Calculated properties

Compound; Space group; System; Theory; Result
NbRu2Cu; P4/mmm; -; HISS; average volume per atom 13.7 Å³/atom
Pb4S2SeTe; I-4m2; at 0.5 GPa; DFT (r2SCAN); average volume per atom 29.3 Å³/atom
KIrO2 (potassium iridium oxide); P63/mmc; -; WC; m_h* (harmonic average over directions) 2.429 m₀
SrMgS2O8; R-3; -; r2SCAN+D4; average volume per atom 11.6 Å³/atom